{"formula": "Cu", "sg": "Fm3̄m, #225", "case": "substitutional-interstitial Si-B pair (Si on the Cu site), 108-site cell, d_pair = 3.31 Å, 3 host neighbors in common, CN(B–Cu) = 6", "xc": "RPBE on rescaled r2SCAN geometries", "remark": "not checked against measurements; the lone B has another site of nearly the same energy", "binding energy (positive if they attract) [eV]": -0.067}
{"formula": "Al", "sg": "Fm3̄m, #225", "case": "defect pair formed by two off-centre F-on-Al substitutionals, 108-site supercell, 2.28 Å apart, on lattice sites 4.88 Å apart, sharing 2 host neighbours, each F beside 3 Al", "xc": "RPBE on rescaled r2SCAN geometries", "remark": "the same calculation in r2SCAN missed its lab check on indium's pairs in Cu and Ag; takes r2SCAN's k-mesh correction, which is too large for this functional; may include binding to the vacancy beside F; the interaction reaches far, so further shells and periodic images may matter", "binding energy (positive if they attract) [eV]": 0.343}